Simulation summary

| formula | symmetry | case | functional | remark | result |
|---|---|---|---|---|---|
| Sn7Si | #160 | under biaxial strain of +0.75% in the (11-20) plane | optB88-vdW | - | DOS within ~0.2 eV of E_F 0.087 states/eV per atom |
| Zn2YGe | #123 | (001) biaxial strain, ε_∥ = +2.4%, ε_⊥ = 0 | AM05 | - | DOS within ~0.2 eV of E_F 0.302 states/eV per atom; average band velocity magnitude at E_F 8.784 10⁵ m/s; strain-induced change in total energy 13.29 meV per atom; mean in-plane normal stress in the tension-positive convention 4.627 GPa |
| Ga4NPAs2 | #111 | - | GGA-PBEsol | - | DOS within ~0.2 eV of E_F 0.088 states/eV per atom |
| Pt3W2Nb | #123 | - | GGA-PBEsol | - | DOS within ~0.2 eV of E_F 0.722 states/eV per atom; Hill shear modulus 149.9 GPa; E_Hill 385.4 GPa; C11 591.0 GPa; C12 74.28 GPa; C13 223.7 GPa |
| CuLaSi | #194 | - | PBEsol+U | - | DOS within ~0.2 eV of E_F 0.555 states/eV per atom |
| AgAuSn8 | C222 | +2% biaxial strain in the (100) plane, other dimensions held | r²SCAN | doubtful | DOS within ~0.2 eV of E_F 0.429 states/eV per atom; strain-induced change in total energy 7.934 meV per atom |
| Pb2Cd3ZnSr2Si2 | #5 | - | SG4 | - | DOS within ~0.2 eV of E_F 0.377 states/eV per atom |
| Au3PdZr2 | #99 | - | GGA-PBEsol | - | DOS within ~0.2 eV of E_F 0.436 states/eV per atom; Hill shear modulus 56.99 GPa; E_Hill 154.0 GPa; C11 200.7 GPa; C12 171.1 GPa; C13 123.8 GPa |
| SnHf2 | #139 | - | N12 | - | DOS within ~0.2 eV of E_F 0.495 states/eV per atom; average band velocity magnitude at E_F 3.348 10⁵ m/s; ħω_p (directional average) 2.773 eV; ab-plane unscreened plasma frequency 2.325 eV; ω_p ∥ c 3.501 eV; (ρλ)_avg over directions 27.74 10⁻¹⁶ Ω m² |
| IrTa3 | #223 | using the Mo3Ir cell parameters | TPSS | - | DOS within ~0.2 eV of E_F 0.471 states/eV per atom |
| Ti2Ru3Al | Cmmm | - | HSE | - | DOS within ~0.2 eV of E_F 0.370 states/eV per atom |
| SbTe | I4/mmm | - | PBEsol+SOC | - | DOS within ~0.2 eV of E_F 0.422 states/eV per atom; average band velocity magnitude at E_F 10.50 10⁵ m/s |
| CuV2S4 | #44 | - | HSE | - | DOS within ~0.2 eV of E_F 0.468 states/eV per atom |
| Au2Tl2Se3S | #38 | -1.2% strain applied along the [010] axis | revTPSS | - | DOS within ~0.2 eV of E_F 0.069 states/eV per atom |
| AlZnMgEu | #216 | at 1.5 GPa | LDA+U | - | DOS within ~0.2 eV of E_F 0.349 states/eV per atom; average band velocity magnitude at E_F 7.826 10⁵ m/s; spin polarization P close to the Fermi level 12.00 %; maximum site-projected spin moment 6.868 Bohr magnetons |
| TiNb4N5 | #38 | - | SCAN+rVV10 | - | DOS within ~0.2 eV of E_F 0.382 states/eV per atom |
| InZr2N MAX phase | - | under biaxial strain of +1% in the (11-20) plane | vdW-DF3-opt2 | - | DOS within ~0.2 eV of E_F 0.419 states/eV per atom |
| TiMoSi4 | P4/mmm | - | r²SCAN | - | DOS within ~0.2 eV of E_F 0.309 states/eV per atom; ħω_p (directional average) 4.475 eV; ab-plane unscreened plasma frequency 4.901 eV; ω_p ∥ c 3.471 eV; (ρλ)_avg over directions 14.88 10⁻¹⁶ Ω m²; basal-plane ρλ 12.74 10⁻¹⁶ Ω m² |
| TaBaO3 | #221 | - | SCAN | - | DOS within ~0.2 eV of E_F 0.236 states/eV per atom |
| Ag2Pt5Pd | #71 | +0.8% strain applied along the [001] axis | WC | - | DOS within ~0.2 eV of E_F 0.968 states/eV per atom |
| AlVNb6 | #200 | - | rev-vdW-DF2 | - | DOS within ~0.2 eV of E_F 1.064 states/eV per atom |
| Al2AgTi | #225 | - | LDA | - | DOS within ~0.2 eV of E_F 0.885 states/eV per atom; average band velocity magnitude at E_F 2.726 10⁵ m/s |
| MoPt2Cu | P4/mmm | - | LDA+SOC | - | DOS within ~0.2 eV of E_F 0.525 states/eV per atom |
| Cu3PdPt2 | #123 | - | GGA-PBEsol | - | DOS within ~0.2 eV of E_F 0.995 states/eV per atom; Hill shear modulus 61.62 GPa; E_Hill 168.5 GPa; C11 303.7 GPa; C12 154.0 GPa; C13 195.5 GPa |